Simulation summary

Task: estimate the RPBE//r2SCAN+rVV10 result for the reaction Si2H6(g) → SiH3* + SiH3* (dissociative adsorption; the two halves go to the two atoms of one dimer) at whichever two nearby dimer atoms give the lowest path (bare Si and bare Si) on 2×1 reconstruction of the clean Si(001) surface (2.36 nm² cell) (remark: not checked against measurements).
Answer: adsorption energy before reaction (negative if bound) 0.14 eV and reaction energy (from the separated reactants to the product) -1.76 eV

Task: estimate the rev-vdW-DF2//r2SCAN+rVV10 result for the etch step (*O)Si(OH)3 + H2O(g) → *OH + Si(OH)4(g) (H2O breaking the last Si-O back bond, with a neighbouring group of the surface as the proton's relay; once the site has reacted with 2 H2O) on amorphous SiO<sub>2</sub> surface with a coverage of 4.1 OH/nm² (at the Si that starts bonded to O at 1.61, O at 1.61, O at 1.63 and O at 1.65 Å, whose 1.63 Å bond breaks, 1.45 nm² cell) (remark: not checked against measurements; one patch of a glass that a learned potential made; one site of one small amorphous model; the surface is metastable, as it has a lower form).
Answer: adsorption energy before reaction (negative if bound) -0.66 eV, reaction energy (from the separated reactants to the separated products) 0.78 eV, reaction energy (from the separated reactants to the separated products, at the best site found) 0.64 eV, reaction energy (from the separated reactants to the adsorbed products, before desorption) -0.26 eV and desorption energy of the gaseous product 1.04 eV